{"formula": "a shorted capacitor of tetragonal (P4mm) BaTiO3 (001) between Pt(001) electrodes", "case": "17 cation planes thick, ending in BaO, fcc Pt strained to fit the film, abrupt single-domain model, with La in place of all the outermost cations at its top interface, polarized away from the top interface, planes counted from the interface that the polarization points away from", "xc": "r²SCAN+rVV10", "remark": "not checked against measurements", "local cation–anion polar displacement normal to the interface at cation plane 13 [Å]": 0.14, "local cation–anion polar displacement normal to the interface at cation plane 14 [Å]": 0.15, "local cation–anion polar displacement normal to the interface at cation plane 15 [Å]": 0.14, "local cation–anion polar displacement normal to the interface at cation plane 16 [Å]": 0.14, "local cation–anion polar displacement normal to the interface at cation plane 17 [Å]": 0.16}